Calculated properties

PBEsol gives K2NiF4-type Sr2MoO4 (at 12 GPa) a volumetric strain of -6.581 %. rVV10 predicts that BAl5N5P [P3m1] (+2.4% uniaxial strain along [0001], other dimensions held) has a calculated minimum vertical band gap of 1.409 eV. MACE-MPA-0 (machine-learned potential) predicts that rhombohedral SnGeSeTe [R3m] (+3% uniaxial strain along [0001]) has a lowest zone-center optical phonon frequency (negative if imaginary) of 54.23 cm⁻¹. r2SCAN predicts that trigonal SnSi7 [P3m1] has an atomic volume of 21.7 Å³ per atom. GFN1-xTB (tight binding) gives monoclinic Si2CGe [Cm] an atomic volume of 18.9 Å³ per atom. LDA gives a 2D form of cadmium oxide a work function of 5.01 eV. revPBE predicts that a 2D form of Al2SeS (+2% biaxial strain in its plane) has a lowest zone-center optical phonon frequency (negative if imaginary) of 73.60 cm⁻¹. r2SCAN+rVV10 predicts that Bi2Te3-type indium(III) telluride [R-3m] has a D(E) averaged from about 0.2 eV below to about 0.2 eV above EF of 0.228 states/eV per atom.